DFT results

Au3SbTe (R3m)
functional: r2SCAN+rVV10
mean Bader charge (Au): -0.26 e
mean Bader charge (Sb): 0.66 e
mean Bader charge (Te): 0.12 e

KLiPuO₃ (#11)
functional: r2SCAN+U
mean Bader charge (K): 0.85 e
mean Bader charge (Li): 0.87 e
mean Bader charge (Pu): 2.35 e
mean Bader charge (O): -1.35 e

Zr6PtSn (Pm-3)
functional: r2SCAN meta-GGA
mean Bader charge (Zr): 0.72 e
mean Bader charge (Pt): -2.62 e
mean Bader charge (Sn): -1.69 e

Sr₃Zn₃Ga₈ (#71)
functional: r2SCAN meta-GGA
mean Bader charge (Sr): 1.31 e
mean Bader charge (Zn): -0.14 e
mean Bader charge (Ga): -0.44 e

SrCaGaGe (#38)
functional: r2SCAN meta-GGA
mean Bader charge (Sr): 1.32 e
mean Bader charge (Ca): 1.36 e
mean Bader charge (Ga): -1.10 e
mean Bader charge (Ge): -1.58 e

Y₂Cu₄AuGa₃ (#115)
functional: r2SCAN meta-GGA
mean Bader charge (Y): 1.77 e
mean Bader charge (Cu): -0.47 e
mean Bader charge (Au): -0.99 e
mean Bader charge (Ga): -0.22 e

TiMn₂B₂ (#139)
functional: r2SCAN meta-GGA
mean Bader charge (Ti): 1.55 e
mean Bader charge (Mn): 0.29 e
mean Bader charge (B): -1.06 e

MnGaSn (I4/mmm)
functional: r2SCAN meta-GGA
mean Bader charge (Mn): 0.37 e
mean Bader charge (Ga): -0.23 e
mean Bader charge (Sn): -0.14 e

Rb₂AgH₃ (#69)
functional: r2SCAN+rVV10
mean Bader charge (Rb): 0.80 e
mean Bader charge (Ag): -0.03 e
mean Bader charge (H): -0.52 e

Hg₂Ga₂Br₇ (#8)
functional: r2SCAN+rVV10
mean Bader charge (Hg): 0.31 e
mean Bader charge (Ga): 1.38 e
mean Bader charge (Br): -0.48 e

Y₄Te₂SeS (#10)
functional: r2SCAN+rVV10
mean Bader charge (Y): 1.64 e
mean Bader charge (Te): -1.46 e
mean Bader charge (Se): -1.73 e
mean Bader charge (S): -1.92 e

InVSe₃ (#11)
functional: r2SCAN meta-GGA
mean Bader charge (In): 1.14 e
mean Bader charge (V): 1.36 e
mean Bader charge (Se): -0.83 e

Zr₅NiSb₉ (#85)
functional: r2SCAN meta-GGA
mean Bader charge (Zr): 1.47 e
mean Bader charge (Ni): -0.44 e
mean Bader charge (Sb): -0.77 e

Y₃RuSn₂ (#62)
functional: r2SCAN meta-GGA
mean Bader charge (Y): 1.57 e
mean Bader charge (Ru): -1.64 e
mean Bader charge (Sn): -1.53 e

Hf₂Co₃ (#64)
functional: r2SCAN meta-GGA
mean Bader charge (Hf): 1.46 e
mean Bader charge (Co): -0.97 e

InSbBr₄ (#15)
functional: r2SCAN+rVV10
mean Bader charge (In): 0.76 e
mean Bader charge (Sb): 1.36 e
mean Bader charge (Br): -0.53 e

Sr2RhO4 (I41/acd)
functional: r2SCAN meta-GGA
mean Bader charge (Sr): 1.60 e
mean Bader charge (Rh): 1.59 e
mean Bader charge (O): -1.20 e

VPd5Pt5 (P1)
functional: r2SCAN meta-GGA
mean Bader charge (V): 1.38 e
mean Bader charge (Pd): -0.05 e
mean Bader charge (Pt): -0.22 e

CrSi₄O₁₀ (#2)
functional: r2SCAN+U
mean Bader charge (Cr): 2.12 e
mean Bader charge (Si): 3.35 e
mean Bader charge (O): -1.55 e

double perovskite Mn₂FeReO₆
functional: r2SCAN+U
mean Bader charge (Mn): 1.56 e
mean Bader charge (Fe): 1.54 e
mean Bader charge (Re): 2.78 e
mean Bader charge (O): -1.24 e

Zr4Co2N (Fd-3m)
functional: r2SCAN meta-GGA
mean Bader charge (Zr): 1.29 e
mean Bader charge (Co): -1.62 e
mean Bader charge (N): -1.91 e

Sc2ZrPd4Si4 (Immm)
functional: r2SCAN meta-GGA
mean Bader charge (Sc): 1.60 e
mean Bader charge (Zr): 1.60 e
mean Bader charge (Pd): -0.93 e
mean Bader charge (Si): -0.27 e

Sc₄CO₂N (#139)
functional: r2SCAN meta-GGA
mean Bader charge (Sc): 1.79 e
mean Bader charge (C): -2.19 e
mean Bader charge (O): -1.51 e
mean Bader charge (N): -1.94 e

Pd3Sn2S2 (I213)
functional: r2SCAN meta-GGA
mean Bader charge (Pd): -0.16 e
mean Bader charge (Sn): 0.80 e
mean Bader charge (S): -0.56 e